Simulation summary

RbCr₅S₈ in C2/m | PBEsol | mean bond length at the Cr site for 6-fold coordination 2.387 Å
Ti₂Cr₂CuTe₈ in Imm2 | r²SCAN | mean bond length at the Cr site for 6-fold coordination 2.752 Å
Ta₂Cr₂MoFe in C2/m | PBEsol | mean bond length at the Cr site for 6-fold coordination 2.451 Å | mean bond length at the Mo site for 6-fold coordination 2.457 Å
Na₃CrSiCO₇ in P2₁/m | r²SCAN | mean bond length at the Cr site for 6-fold coordination 2.011 Å
Mo₄Mn₅CrFe₂ in C2/m | r²SCAN | mean bond length at the Cr site for 6-fold coordination 2.333 Å | mean bond length at the Mn site for 6-fold coordination 2.336 Å